Simulation summary

According to r2SCAN+rVV10, Co_Mo–H_ad complex in free-standing monolayer 2H-MoS2 (remark: not checked against measurements) has a formation energy when neutral (from hcp Co, H2 gas and bcc Mo) of 3.65 eV.
At the HSE06 level, single Pt adatom on a freestanding 1T-ZrSe2 monolayer (remark: a hybrid suits the metal reservoir poorly; not checked against measurements) shows a defect formation energy in the neutral charge state, with the Pt chemical potential set by fcc Pt of 0.59 eV.
At the r2SCAN+rVV10 level, the V_S–Zn_Sn defect complex in free-standing 1L 1T-SnS2 (remark: a lower bound, as the guest's own compounds aren't counted; not checked against measurements) shows a neutral-state formation energy at Sn-rich chemical potentials, with hexagonal close-packed zinc as the Zn source of 0.79 eV and a neutral-state formation energy at S-rich chemical potentials, with hexagonal close-packed zinc as the Zn source of 0.10 eV.
At the rev-vdW-DF2 level, Ni_W+V_Se defect complex in free-standing 2H-WSe2 single layer (remark: a lower bound, as the guest's own compounds aren't counted; not checked against measurements) shows a formation energy at q = 0 under tungsten-rich conditions with face-centered cubic nickel as the Ni source of 3.80 eV and a formation energy at q = 0 under selenium-rich conditions with face-centered cubic nickel as the Ni source of 3.06 eV.
At the rev-vdW-DF2 level, W substitutional at the Se site of freestanding single-layer 2H-MoSe2 (remark: a lower bound, as the guest's own compounds aren't counted; not checked against measurements) shows an E_form of the neutral defect, Mo-rich, W reference: bcc bulk of 4.94 eV and an E_form of the neutral defect, Se-rich, W reference: bcc bulk of 5.86 eV.
According to rev-vdW-DF2, F_ad on free-standing 1L 2H-WS2 at ε_biax = −2% (remark: not checked against measurements) has an E^f[D^0] with F2(g) as the reservoir of -0.47 eV.